DFT results

Q: What does DFT-r2SCAN give for AgGe2SiP4 (Fmm2, no. 42)?
A: The DOS within ~0.2 eV of EF is 0.157 states/eV per atom.